At the r2SCAN level, an Os-on-Al substitution in aluminum nitride (in its lowest form at each charge) (remark: not checked against measurements) shows a lowest principal value of the elastic dipole (positive if it expands the crystal) (charge 0) of 0.1 eV, a middle principal value of the elastic dipole (positive if it expands the crystal) (charge 0) of 7.0 eV and a highest principal value of the elastic dipole (positive if it expands the crystal) (charge 0) of 12.7 eV. At the PBEsol + dilute-defect thermodynamics level, titanium disilicide in No. 70 (0.2 at.% excess Ti, with a the shortest axis and c the longest) (remark: the same calculation in r2SCAN missed its lab check on diffusion in compounds; a lower path may exist) shows an effective activation energy at 300 °C of diffusion by the divacancy, formation plus migration (along a) of 7.03 eV. At the transition-state theory on PBE0-D3(BJ) level, the gas-phase reaction InMe2(dmp) + H2O → InMe2(OH) + NMe2Pr (dmp: 3-dimethylaminopropyl) (remark: not checked against measurements; the barrier from the reactants' complex may be much higher) shows a log10 of the rate per molecule in s⁻¹ under 100 Pa of the co-reactant (200 °C) of -5.5, a log10 of the rate per molecule in s⁻¹ under 100 Pa of the co-reactant (300 °C) of -4.1 and a log10 of the rate per molecule in s⁻¹ under 100 Pa of the co-reactant (400 °C) of -3.1. At the PBE0-D3(BJ)//ωB97X-D3(BJ) level, the gas-phase ion-pair formation e⁻ + ZrCpMe3 → ZrCpMe2⁺ + CH3⁻ + e⁻ (remark: not checked against measurements) shows a thermochemical threshold energy at 0 K of 8.92 eV. According to PBE0-D3(BJ), the gas-phase reaction Ni(CO)3(PMe3) → Ni(CO)3 + PMe3 has a Ni-P distance to the leaving ligand in the reactant of 2.198 Å, a total Wiberg-Mayer bond order to the leaving ligand of 0.30, a relaxed force constant of the bond that breaks of 136 N/m, a Bader charge on the leaving ligand in the reactant of 0.24 e and an electronic dissociation energy to unrelaxed fragments of 182 kJ/mol. At the ωB97X-D3(BJ) level, the transition state of the gas-phase protolysis SiBr4 + N2H4 → SiBr3NHNH2 + HBr (singlet path) shows a magnitude of the imaginary frequency of 114 cm-1 and a total Hirshfeld charge on the first reactant's atoms of -0.30 e. At the HSE06 level, Re on Mg's site in MgO in Fm-3m shows a distance from the Re atom to its nearest neighbour, O (charge +1) of 2.06 Å, a displacement of the Re atom from the lattice site (charge +1) of 0.00 Å, a distance from the Re atom to its nearest neighbour, O (charge 0) of 2.16 Å, a displacement of the Re atom from the lattice site (charge 0) of 0.00 Å, a distance from the Re atom to its nearest neighbour, O (charge -1) of 2.24 Å and a displacement of the Re atom from the lattice site (charge -1) of 0.00 Å. According to ωB97M-V//ωB97X-D3(BJ), gaseous Ru(allyl)2⁺ (cation of: bis(allyl)ruthenium) has a ground-state spin multiplicity of 2. At the rev-vdW-DF2 level, NH2(ads) on Mo(321) (1.11 nm² cell) shows a mean formation energy per adsorbate (0.9 per nm², against NH3(g) and H2(g)) of -1.72 eV, a mean formation energy per adsorbate (3.6 per nm², against NH3(g) and H2(g)) of -1.64 eV, a mean formation energy per adsorbate (5.4 per nm², against NH3(g) and H2(g)) of -1.51 eV, a mean formation energy per adsorbate (7.2 per nm², against NH3(g) and H2(g)) of -1.40 eV, a mean formation energy per adsorbate (9.0 per nm², against NH3(g) and H2(g)) of -1.27 eV and a mean formation energy per adsorbate (10.8 per nm², against NH3(g) and H2(g)) of -1.10 eV. According to ωB97X-D3(BJ), gaseous AuMe⁺ (doublet, cation of: methylgold) has a zero-point energy of 0.955 eV, a lowest harmonic wavenumber of 466 cm-1 and a highest harmonic wavenumber of 3210 cm-1. According to PBE0-D3(BJ), the gas-phase reaction Hf(MeCp)2Me(OMe) → Hf(MeCp)2HMe + HCHO has a magnitude of the transition state's imaginary frequency of 149 cm-1, a C-H distance in the transition state (breaking bond) of 1.782 Å, a Hf-O distance in the transition state (breaking bond) of 3.100 Å and a Hf-H distance in the transition state (forming bond) of 1.897 Å. At the r2SCAN+rVV10 level, (Ba, F) co-doped rutile TiO2 with 1 Ba replacing Ti and 2 F replacing O in 8 formula units (lowest arrangement found, stress-free, space group Imm2, the ideal rutile cell's axes a ≤ b) (remark: not checked against measurements; the rutile cell is partly reconstructed; undoped rutile TiO2 comes out much too soft; includes local shifts around the defects) shows a mean polar displacement of Ti along a of 0.014 Å, a mean polar displacement of Ti along b of 0.014 Å, a mean polar displacement of Ti along c of 0.000 Å and an ionic polarization from formal charges of 7.9 μC/cm².